Calculated properties

- Si4O5N2/Si(001) stack, Si atom (bonded to 2 O at 1.62 to 1.63 Å and 2 Si at 2.37 to 2.42 Å; bonded to the added O; 0.9 Å into the Si from the interface) at a regular Si-Si bond with added O (charge 0; 0.9 Å into the Si from the interface) in a stack: HSE06 hybrid DFT (remark: one small model of the interface) Si IAO charge (ground state) 1.06 e
- compressively strained SiO2/Si(001) (1.5% biaxial), Si atom (bonded to 3 Si at 2.34 to 2.37 Å; 2.2 Å from the defect's centre; 3.3 Å into the Si from the interface) at a Si vacancy (charge 0; 2.1 Å into the Si from the interface) in a stack: HSE06 hybrid DFT (remark: one small model of the interface) Si IAO charge (ground state) -0.28 e
- nitrided SiO2/4H-SiC(11-20), Si atom (bonded to 1 N at 1.75 Å and 3 C at 1.85 to 1.96 Å; 3.0 Å from the defect's centre; 2.2 Å into the 4H-SiC from the interface) at interstitial H (charge +1; 4.8 Å into the 4H-SiC from the interface) in a stack: HSE06 hybrid DFT (remark: one small model of the interface) Si IAO charge (ground state) 1.21 e
- commensurately grown Si0.5Ge0.5 on the (001) surface of silicon, Si atom (bonded to 3 Si at 2.34 to 2.48 Å; 2.0 Å from the defect's centre; 7.7 Å into the Si0.5Ge0.5 from the other interface) at a Ge vacancy (charge 0; 7.8 Å into the Si0.5Ge0.5 from the interface) in a stack: HSE06 hybrid DFT (remark: one small model of the interface) Si IAO charge (ground state) -0.02 e